First-principles data

the rubidium gadolinium magnesium telluride RbGdMgTe₃ in Cmcm, #63 was studied in r2SCAN+rVV10, where its ΔE_hull equals 9 meV per atom, its energy of cohesion equals 3.83 eV/atom, its density ρ equals 5.04 g/cc and its formation energy with SOC equals -1.416 eV/atom.